Computed values

[r2SCAN+U] monoclinic SrCo3O13P3 [P2_1/m, monoclinic]: shortest P–O distance = 1.52 Å, shortest Co–O distance = 1.85 Å, shortest Sr–O distance = 2.50 Å
[r2SCAN+rVV10] triclinic C14H11ClN2OS [P-1, triclinic]: shortest H–N distance = 1.02 Å, shortest C–H distance = 1.08 Å, shortest C–O distance = 1.24 Å, shortest C–N distance = 1.34 Å, NN C–C separation = 1.38 Å, shortest C–S distance = 1.67 Å
[r²SCAN] orthorhombic La2RaH8 [Immm, orthorhombic]: NN H–H separation = 2.28 Å, shortest La–H distance = 2.41 Å, shortest Ra–H distance = 2.68 Å
[r²SCAN] orthorhombic Ag6Mg6La [Immm, orthorhombic]: NN Ag–Ag separation = 2.77 Å, shortest Mg–Ag distance = 2.82 Å, NN Mg–Mg separation = 2.98 Å, shortest La–Mg distance = 3.32 Å
[r2SCAN+rVV10] triclinic C12H8S4 [P-1, triclinic]: shortest C–H distance = 1.08 Å, NN C–C separation = 1.39 Å, shortest C–S distance = 1.77 Å
[r2SCAN+rVV10] orthorhombic Ag2Cs2GeS4 [Fddd, orthorhombic]: shortest Ge–S distance = 2.24 Å, shortest Ag–S distance = 2.37 Å, shortest Cs–S distance = 3.49 Å
[r2SCAN+rVV10] triclinic C5H8N2O [P-1, triclinic]: shortest H–N distance = 1.01 Å, shortest C–H distance = 1.09 Å, shortest C–N distance = 1.15 Å, shortest C–O distance = 1.23 Å, NN C–C separation = 1.46 Å
[r2SCAN+rVV10] tetragonal CeTl2S2Br2 [I4/mmm, tetragonal]: shortest Ce–S distance = 2.65 Å, shortest Ce–Br distance = 2.84 Å, shortest Tl–Br distance = 3.34 Å
[r2SCAN+rVV10] triclinic C18H28FeN14O2Se2 [P-1, triclinic]: shortest O–H distance = 0.97 Å, shortest C–H distance = 1.08 Å, shortest C–N distance = 1.17 Å, shortest C–Se distance = 1.78 Å, shortest Fe–N distance = 1.89 Å
[r2SCAN+rVV10] TiSe2 [P-3c1]: shortest Ti–Se distance = 2.50 Å
[r²SCAN] monoclinic ReRb2O4 [C2/m, monoclinic]: shortest Re–O distance = 1.78 Å, shortest Rb–O distance = 2.82 Å
[r²SCAN] rhombohedral HfEuP2 [R-3m, rhombohedral]: shortest Hf–P distance = 2.66 Å, shortest Eu–P distance = 2.90 Å
[r2SCAN+rVV10] C6H4BrNO2Pb [C2/c]: shortest H–C distance = 1.08 Å, shortest C–O distance = 1.26 Å, shortest N–C distance = 1.34 Å, NN C–C separation = 1.38 Å, shortest Pb–O distance = 2.42 Å, shortest H–Br distance = 2.66 Å
[r²SCAN] tetragonal AgPt2Ba5 [I4/mcm, tetragonal]: NN Pt–Pt separation = 3.14 Å, shortest Ba–Pt distance = 3.24 Å, shortest Ba–Ag distance = 3.71 Å
[r²SCAN] orthorhombic SrSi [Pnma, orthorhombic]: NN Si–Si separation = 2.48 Å, shortest Sr–Si distance = 3.26 Å
[r²SCAN] tetragonal Fe3Zr2Hf [P4/mmm, tetragonal]: shortest Hf–Fe distance = 2.73 Å, shortest Zr–Fe distance = 2.75 Å
[r2SCAN+rVV10] tetragonal Ag3Rb2Cl8 [P4/mmm, tetragonal]: shortest Ag–Cl distance = 2.44 Å, shortest Rb–Cl distance = 3.46 Å
[r²SCAN] rhombohedral PdCo2Sc4 [R-3m, rhombohedral]: shortest Sc–Co distance = 2.67 Å, shortest Sc–Pd distance = 2.78 Å
[r²SCAN] orthorhombic GaLiOS [Pmc2_1, orthorhombic]: shortest Ga–O distance = 1.86 Å, shortest Li–O distance = 2.07 Å, shortest Ga–S distance = 2.25 Å
[r²SCAN] monoclinic Ca3Cu3As4O16 [C2, monoclinic]: shortest As–O distance = 1.65 Å, shortest Cu–O distance = 1.89 Å, shortest Ca–O distance = 2.26 Å
[r2SCAN+rVV10] monoclinic USr2Tl3Te6 [C2/m, monoclinic]: shortest U–Te distance = 3.01 Å, shortest Sr–Te distance = 3.29 Å, shortest Tl–Te distance = 3.37 Å
[r²SCAN] tetragonal Rh12TaSc3 [P4/mmm, tetragonal]: NN Rh–Rh separation = 2.70 Å, shortest Ta–Rh distance = 2.70 Å, shortest Sc–Rh distance = 2.75 Å
[r²SCAN] Y3Co2Sn3 [Cmcm]: shortest Co–Sn distance = 2.58 Å, shortest Y–Co distance = 3.01 Å
[r²SCAN] orthorhombic Ru3ScB4 [Cmcm, orthorhombic]: NN B–B separation = 2.00 Å, shortest Ru–B distance = 2.18 Å, shortest Sc–B distance = 2.60 Å